DFT results

| Crystal | Symmetry | Functional | E_form [eV/atom] | measured |
|---|---|---|---|---|
| Mn3MoN4 | P-43m | r2SCAN | -0.59 | - |
| ZnFe2S4 | Pc | r2SCAN | -0.62 | - |
| monoclinic Fe₂MoO₆ | P2₁/c | r2SCAN+U | -1.75 | - |
| MnV11N6H2 | Pm | r2SCAN | -0.93 | - |
| monoclinic Y₂Cr₂S₅ | P2/c | r2SCAN+rVV10 | -1.70 | - |
| orthorhombic VSi₂ | Cmcm | r2SCAN | -0.28 | VSi2 (P6222): formation enthalpy -30 kcal/mol, or -0.434 eV/atom (298 K) |
| Pb3O2 | P21/m | r2SCAN+rVV10 | -1.00 | - |
| rhombohedral MgAl₂TiO₆ | R3̄ | r2SCAN+rVV10 | -3.30 | - |